Simulation summary

Interstitial B paired with interstitial H in Ru (ruthenium metal) (P6_3/mmc) (supercell size: 96 sites) was studied in DFT-r2SCAN (remark: not checked against measurements), where its Eb of the most stable configuration found (Eb > 0 for attraction) equals 0.021 eV.
The substitutional-interstitial Si-O pair (Si on the Mo site) in Mo (molybdenum) (Im-3m) (108-site cell, 2.76 Å separation, no common host neighbours, O with 5 Mo neighbours) was studied in RPBE on rescaled r2SCAN geometries (remark: not checked against measurements; the interaction reaches far, so further shells and periodic images may matter), where its binding energy Eb (positive values indicate an attractive interaction) equals 0.220 eV.
The pair formed by an off-center F_Rh substitutional defect and an interstitial C atom in Rh (rhodium metal) (Fm-3m) (supercell of 108 sites, d(C–F) = 2.52 Å, no host neighbors in common, CN(C–Rh) = 5, CN(F–Rh) = 4) was studied in PBEsol on rescaled r2SCAN geometries (remark: not checked against measurements; may include binding to the vacancy beside F), where its binding energy Eb (positive values indicate an attractive interaction) equals 0.425 eV.